crystal, space group, system, method, remark, result
Ag(AsF6)2, "P-1, No. 2", -, r2SCAN+rVV10 and HSE06, -, wavenumber ν̃ of the most intense IR line 328 cm^-1; highest infrared intensity among the vibrational modes 585 km/mol; total IR intensity 3495 km/mol; highest LO frequency of the IR-active modes 786 cm^-1
Gd4Zr3O12, "P1, No. 1", absolute temperature 300 K, DFT-r2SCAN, -, phonon frequency below which 50% of the heat is carried 49 cm^-1; phonon frequency below which 90% of the heat is carried 146 cm^-1
Ca2ZrSnN4, P2/m, -, DFT-r2SCAN, without LO-TO splitting, highest Γ-point phonon frequency 623 cm^-1
Hf5CuSb3, "P63/mcm, No. 193", -, DFT-r2SCAN, -, percentage change in lattice constant a for a volume change of 1% 0.34; percent expansion of the c axis for 1% volume expansion 0.33